Crystal; Space group; System; Method; Band gap of the r2SCAN starting point for G0W0 [eV]
Cs5ZrTiF13; #156; start: r²SCAN; derived from DFT (r²SCAN); 3.14
RbLi(NO3)2; #115; -; derived from DFT (r²SCAN); 3.94
AlWO4; #11; -; derived from DFT (r²SCAN); 1.61
Ba2InV3O11; #14; -; derived from DFT (r²SCAN); 3.55